Within ωB97X-D3(BJ), gaseous SiHEt2⁻ (singlet, anion of: diethylhydridosilicon) is found to have a charge on the Si atom from Hirshfeld population analysis (HPA) of -0.24 e, a Hirshfeld charge on the terminal H atom bonded to the central Si of -0.16 e and a Hirshfeld charge on each ethyl group of -0.30 e.
gaseous Si(nPr)(OMe)3 (name: trimethoxy(propyl)silane) was studied in ωB97X-D3(BJ), where its charge on the Si atom from Hirshfeld population analysis (HPA) equals 0.51 e, its Hirshfeld charge on the propyl ligand equals -0.07 e, its min. Hirshfeld charge, single OCH3 ligand equals -0.15 e and its maximum methoxo ligand charge (Hirshfeld) equals -0.14 e.
gaseous Si(NCO)2 (name: bis(isocyanato)silicon) was studied in ωB97X-D3(BJ), where its charge on the Si atom from Hirshfeld population analysis (HPA) equals 0.38 e and its Hirshfeld charge on each isocyanato ligand equals -0.19 e.
gaseous Si(O)H2⁻ (doublet, anion of: dihydridooxosilicon) was studied in ωB97X-D3(BJ), where its charge on the Si atom from Hirshfeld population analysis (HPA) equals -0.08 e, its charge on the O atom from Hirshfeld population analysis (HPA) equals -0.62 e, its Hirshfeld partial charge on each hydrogen atom equals -0.15 e, its Hirshfeld spin density on Si equals 0.69, its Hirshfeld spin density on O equals 0.18 and its Hirshfeld spin population on each H atom equals 0.06.
Within ωB97X-D3(BJ), gaseous SiMe2I⁻ (singlet, anion of: iododimethylsilicon) is found to have a charge on the Si atom from Hirshfeld population analysis (HPA) of -0.12 e, a Hirshfeld fragment charge per coordinated methyl group of -0.25 e and a charge on the I atom from Hirshfeld population analysis (HPA) of -0.39 e.
Within ωB97X-D3(BJ), gaseous SiMe(NMe2)2⁻ (singlet, anion of: bis(dimethylamido)(methyl)silicon) is found to have a charge on the Si atom from Hirshfeld population analysis (HPA) of -0.05 e, a net Hirshfeld charge on the Me ligand of -0.26 e, a min. Hirshfeld charge, single NMe2 ligand of -0.36 e and a most positive Hirshfeld partial charge on a single N(CH3)2 ligand of -0.34 e.
Within ωB97X-D3(BJ), gaseous SiN (name: silicon mononitride) is found to have a charge on the Si atom from Hirshfeld population analysis (HPA) of 0.35 e, a charge on the N atom from Hirshfeld population analysis (HPA) of -0.35 e, a Hirshfeld spin density on Si of 0.19 and a Hirshfeld spin density on N of 0.81.
Within ωB97X-D3(BJ), gaseous SiH(OMe)⁻ (doublet, anion of: hydrido(methoxo)silicon) is found to have a charge on the Si atom from Hirshfeld population analysis (HPA) of -0.45 e, a Hirshfeld charge on the terminal H atom bonded to the central Si of -0.17 e, a Hirshfeld charge on the methoxy ligand of -0.38 e, a Hirshfeld spin density on Si of 0.84, an integrated spin density on the monoatomic H ligand of the central Si (Hirshfeld partitioning) of 0.04 and a Hirshfeld spin pop. on OMe of 0.11.
Within ωB97X-D3(BJ), gaseous SiEt(OMe) (name: ethyl(methoxo)silicon) is found to have a charge on the Si atom from Hirshfeld population analysis (HPA) of 0.23 e, an ethyl group Hirshfeld charge q(Et) of -0.10 e and a Hirshfeld charge on the methoxy ligand of -0.13 e.
Within ωB97X-D3(BJ), gaseous SiF(NHMe) (name: fluoro(methylamido)silicon) is found to have a charge on the Si atom from Hirshfeld population analysis (HPA) of 0.27 e, a charge on the F atom from Hirshfeld population analysis (HPA) of -0.22 e and a Hirshfeld charge on the methylamido ligand of -0.05 e.
Within ωB97X-D3(BJ), gaseous SiH2(SMe)⁺ (singlet, cation of: dihydrido(methanethiolato)silicon) is found to have a charge on the Si atom from Hirshfeld population analysis (HPA) of 0.64 e, a Hirshfeld charge per terminal H on the central Si atom of 0.02 e and a Hirshfeld charge on the methanethiolato ligand of 0.33 e.
Within ωB97X-D3(BJ), gaseous SiF3(NHMe)⁺ (doublet, cation of: trifluoro(methylamino)silane) is found to have a charge on the Si atom from Hirshfeld population analysis (HPA) of 0.77 e, a Hirshfeld partial charge on each fluorine atom of -0.12 e, a Hirshfeld charge on the methylamido ligand of 0.61 e, a Hirshfeld spin density on Si of 0.04, a Hirshfeld spin population on each F atom of 0.00 and a Hirshfeld spin population on the methylamido ligand of 0.93.
Within ωB97X-D3(BJ), gaseous SiMe2F2⁺ (doublet, cation of: difluorodimethylsilane) is found to have a charge on the Si atom from Hirshfeld population analysis (HPA) of 0.69 e, a least positive Hirshfeld group charge among the methyl ligands of 0.16 e, a most positive Hirshfeld ligand charge q(CH3) of 0.38 e, a Hirshfeld partial charge on each fluorine atom of -0.12 e, a Hirshfeld spin density on Si of 0.17 and a minimum stockholder (Hirshfeld) spin population summed over the atoms of one methyl ligand of 0.13.
Within ωB97X-D3(BJ), gaseous SiMe(SH)⁻ (doublet, anion of: methyl(sulfanyl)silicon) is found to have a charge on the Si atom from Hirshfeld population analysis (HPA) of -0.38 e, a net Hirshfeld charge on the Me ligand of -0.28 e, a Hirshfeld charge q(SH) of -0.33 e, a Hirshfeld spin density on Si of 0.80, an integrated Hirshfeld spin density on the methyl group of 0.10 and a Hirshfeld spin population on the sulfanyl ligand of 0.10.
Within ωB97X-D3(BJ), gaseous SiMe3(O2CH) (name: (formato)trimethylsilane) is found to have a charge on the Si atom from Hirshfeld population analysis (HPA) of 0.45 e, a Hirshfeld fragment charge per coordinated methyl group of -0.07 e and a Hirshfeld charge on the formato ligand of -0.23 e.
gaseous SiMe3(NiPr2)⁺ (doublet, cation of: (diisopropylamino)trimethylsilane) was studied in ωB97X-D3(BJ), where its charge on the Si atom from Hirshfeld population analysis (HPA) equals 0.45 e, its Hirshfeld fragment charge per coordinated methyl group equals -0.01 e, its Hirshfeld charge on the diisopropylamido ligand equals 0.59 e, its Hirshfeld spin density on Si equals 0.03, its minimum stockholder (Hirshfeld) spin population summed over the atoms of one methyl ligand equals 0.00 and its max. Hirshfeld spin population per Me ligand equals 0.03.
Within ωB97X-D3(BJ), gaseous SiCpH⁺ (doublet, cation of: (cyclopentadienyl)hydridosilicon) is found to have a charge on the Si atom from Hirshfeld population analysis (HPA) of 0.48 e, a Hirshfeld charge on the Cp ligand of 0.52 e, a Hirshfeld charge on the terminal H atom bonded to the central Si of 0.00 e, a Hirshfeld spin density on Si of 0.56, a cyclopentadienyl ligand spin population from Hirshfeld analysis of 0.25 and an integrated spin density on the monoatomic H ligand of the central Si (Hirshfeld partitioning) of 0.20.
Within ωB97X-D3(BJ), gaseous Si(O)MeF⁻ (doublet, anion of: fluoro(methyl)oxosilicon) is found to have a charge on the Si atom from Hirshfeld population analysis (HPA) of 0.11 e, a charge on the O atom from Hirshfeld population analysis (HPA) of -0.61 e, a net Hirshfeld charge on the Me ligand of -0.22 e, a charge on the F atom from Hirshfeld population analysis (HPA) of -0.28 e, a Hirshfeld spin density on Si of 0.67 and a Hirshfeld spin density on O of 0.14.
gaseous SiEt4 (name: tetraethylsilane) was studied in ωB97X-D3(BJ), where its charge on the Si atom from Hirshfeld population analysis (HPA) equals 0.37 e and its Hirshfeld charge on each ethyl group equals -0.09 e.
Within ωB97X-D3(BJ), gaseous SiI(NMe2)3⁺ (doublet, cation of: tris(dimethylamino)iodosilane) is found to have a charge on the Si atom from Hirshfeld population analysis (HPA) of 0.42 e, a charge on the I atom from Hirshfeld population analysis (HPA) of 0.04 e, a min. Hirshfeld charge, single NMe2 ligand of 0.04 e, a most positive Hirshfeld partial charge on a single N(CH3)2 ligand of 0.25 e, a Hirshfeld spin density on Si of 0.01 and a Hirshfeld spin density on I of 0.00.
Within ωB97X-D3(BJ), gaseous SiCl(NMe2)2⁻ (singlet, anion of: chlorobis(dimethylamido)silicon) is found to have a charge on the Si atom from Hirshfeld population analysis (HPA) of 0.01 e, a charge on the Cl atom from Hirshfeld population analysis (HPA) of -0.36 e, a min. Hirshfeld charge, single NMe2 ligand of -0.34 e and a most positive Hirshfeld partial charge on a single N(CH3)2 ligand of -0.31 e.
gaseous SiCl2(OMe2)⁻ (doublet, in loosely held pieces, anion of: dichloro(dimethyl ether)silicon) was studied in ωB97X-D3(BJ), where its charge on the Si atom from Hirshfeld population analysis (HPA) equals -0.24 e, its Hirshfeld partial charge on each chlorine atom equals -0.32 e, its Hirshfeld spin density on Si equals 0.80 and its Hirshfeld spin population on each Cl atom equals 0.08.
gaseous SiHF2⁻ (singlet, anion of: difluorosilyl radical) was studied in ωB97X-D3(BJ), where its charge on the Si atom from Hirshfeld population analysis (HPA) equals -0.18 e, its charge on the H atom from Hirshfeld population analysis (HPA) equals -0.19 e and its Hirshfeld partial charge on each fluorine atom equals -0.32 e.
gaseous SiCl2I⁻ (singlet, anion of: dichloroiodosilyl radical) was studied in ωB97X-D3(BJ), where its charge on the Si atom from Hirshfeld population analysis (HPA) equals -0.04 e, its Hirshfeld partial charge on each chlorine atom equals -0.30 e and its charge on the I atom from Hirshfeld population analysis (HPA) equals -0.36 e.